yttrium monoaluminate (Pnma); r2SCAN meta-GGA; shear modulus 125 GPa; E-modulus 314 GPa